## ordered Cd₀.₅Zn₀.₅S in I4̄2d, tetragonal, at 300 kelvin
r2SCAN meta-GGA results
ω at 50% κph accumulation: 38 cm⁻¹
ω at 90% κph accumulation: 77 cm⁻¹

## Cs2HAsO4·2H2O in P21/c
r2SCAN meta-GGA results
vibrational frequency with the highest IR intensity: 2691 cm⁻¹
absolute infrared intensity of the most intense band: 2835 km/mol
total infrared intensity: 14060 km/mol
frequency of the highest polar LO mode: 3425 cm⁻¹

## Ba₂Cl₂NiO₁₀Te₄ in P1̄, triclinic, at 300 kelvin
r2SCAN+U results
median free path of the heat carriers: 17 nm
median speed of heat-carrying phonons: 1.9 km/s
κ-weighted median phonon relaxation time: 8.6 ps

## TiGe2O6 in C2/c, holes
HSE06 + spin-orbit coupling results
thermopower at 600 K for a doping level of 1e+18 cm⁻³: 783 μV K⁻¹
thermopower at 600 K for a doping level of 1e+19 cm⁻³: 585 μV K⁻¹
thermopower at 600 K for a doping level of 1e+20 cm⁻³: 387 μV K⁻¹
thermopower at 600 K for a doping level of 1e+21 cm⁻³: 192 μV K⁻¹

## F₆InSb in C2/m, monoclinic
r2SCAN meta-GGA results
remark: has imaginary modes; without LO-TO splitting
highest phonon wavenumber at q = 0 (without LO–TO splitting): 553 cm⁻¹

## BiLiO₄Pd₂ in P4/nmm, tetragonal
r2SCAN meta-GGA results
cv at 298 K: 0.312 J g⁻¹ K⁻¹

## BaIrLa₂O₈ in P2/m, monoclinic
r2SCAN meta-GGA results
Ir rms displacement from equilibrium along a, ⟨u_a²⟩^(1/2), at 298 K: 0.071 Å
rms displacement of Ir along the b axis at 298 K: 0.055 Å
root-mean-square displacement of iridium along the c axis at 298 K: 0.066 Å
O rms displacement from equilibrium along a, ⟨u_a²⟩^(1/2), at 298 K: 0.086 Å
rms displacement of O along the b axis at 298 K: 0.093 Å
root-mean-square displacement of oxygen along the c axis at 298 K: 0.088 Å

## BiMg₃N in Pm3̄m, cubic
r2SCAN meta-GGA results
cv at 298 K: 0.370 J g⁻¹ K⁻¹

## BaLaAlO4 in P212121
r2SCAN meta-GGA results
Ba rms displacement from equilibrium along a, ⟨u_a²⟩^(1/2), at 298 K: 0.087 Å
rms displacement of Ba along the b axis at 298 K: 0.082 Å
root-mean-square displacement of barium along the c axis at 298 K: 0.085 Å
La rms displacement from equilibrium along a, ⟨u_a²⟩^(1/2), at 298 K: 0.072 Å
rms displacement of La along the b axis at 298 K: 0.070 Å
root-mean-square displacement of lanthanum along the c axis at 298 K: 0.070 Å

## NaH2AsO4·H2O in P21/m, electrons
r2SCAN + spin-orbit coupling results
thermopower at 600 K for a doping level of 1e+18 cm⁻³: -508 μV K⁻¹
thermopower at 600 K for a doping level of 1e+19 cm⁻³: -312 μV K⁻¹
thermopower at 600 K for a doping level of 1e+20 cm⁻³: -136 μV K⁻¹

## GaInS₅Sr₂ in Cmc2₁, orthorhombic, at 300 kelvin
r2SCAN meta-GGA results
κph ∥ a: 2.0 W/mK
LTC along the b-axis: 0.80 W/mK
κL,c: 1.1 W/mK

## B₂CPt₂Y in I4/mmm, tetragonal
r2SCAN meta-GGA results
root-mean-square displacement of yttrium along the c axis at 298 K: 0.093 Å
root mean square atomic displacement (Y, ⊥ c, 298 K): 0.080 Å
root-mean-square displacement of platinum along the c axis at 298 K: 0.092 Å
root mean square atomic displacement (Pt, ⊥ c, 298 K): 0.057 Å
root-mean-square displacement of boron along the c axis at 298 K: 0.078 Å
root mean square atomic displacement (B, ⊥ c, 298 K): 0.084 Å

## Ga₃Ge₂O₁₄Sr₃Ta in P321, trigonal
r2SCAN meta-GGA results
clamped-ion dielectric permittivity ε(∞): 3.37
ionic permittivity: 10.6
optical index n: 1.84
linear birefringence: 0.063
reflectance R (hν < Eg): 0.087
electronic polarizability αe: 32.9 Å³ per formula unit

## PbFCl-type PrOCl in P4/nmm, electrons
r2SCAN + spin-orbit coupling results
peak thermoelectric power factor per relaxation time at 300 K: 3.1 ×10¹⁰ W/(m K² s)
peak thermoelectric power factor per relaxation time at 600 K: 17 ×10¹⁰ W/(m K² s)
peak thermoelectric power factor per relaxation time at 900 K: 35 ×10¹⁰ W/(m K² s)

## SrGa2O(BO3)2 in R32, electrons
r2SCAN + spin-orbit coupling results
thermopower at 900 K for a doping level of 1e+18 cm⁻³: -560 μV K⁻¹
thermopower at 900 K for a doping level of 1e+19 cm⁻³: -364 μV K⁻¹
thermopower at 900 K for a doping level of 1e+20 cm⁻³: -177 μV K⁻¹

## LiMgAs in F-43m
r2SCAN meta-GGA results
Froehlich coupling parameter of the electron polaron: 0.598
electron polaron binding energy Ep: 24 meV
effective mass of the electron polaron: 0.34 m_0
hole Fröhlich coupling constant: 0.914
h⁺ polaron binding energy: 38 meV
polaron mass for holes: 0.80 m_0